{"formula": "CsBaCr3F12", "sg": "No. 15", "xc": "r2SCAN+U", "magnitude of C_Q(Ba) [MHz]": 61.1, "frequency of the uppermost Ba NQR line [MHz]": 30.9}